First-principles data

When Mn2FeSn(100) (#40) (8.6 Å thick film) is calculated with GGA-PBE, the mean distance to the nearest neighbour is 2.582 Å, the distance between the film's outermost nuclei is 7.269 Å and the shortest distance between two atoms is 2.455 Å.